DFT results

## [Ba(HO2)(H2O)8]⁺ dissolved in water, capped square antiprismatic, singlet, ligand bound by 1 OH, protonated at coordinated O; ligand, in any protonation state: peroxide
ωB97M-V/SMD//B3LYP-D4 with no outer waters results
intrinsic atomic orbital partial charge on barium: 1.82 e
sum of IAO partial charges over the atoms of the HO2 ligand: -0.73 e
mean net charge per inner-sphere water molecule in the intrinsic atomic orbital basis: -0.01 e
q_IAO(most positive H): 0.422 e